{"formula": "V5Te4", "sg": "#12", "xc": "DFT (r2SCAN)", "rms displacement at 298 K (V, a) [Å]": 0.083, "rms displacement at 298 K (V, b) [Å]": 0.076, "rms displacement at 298 K (V, c) [Å]": 0.084, "rms displacement at 298 K (Te, a) [Å]": 0.081, "rms displacement at 298 K (Te, b) [Å]": 0.080, "rms displacement at 298 K (Te, c) [Å]": 0.083}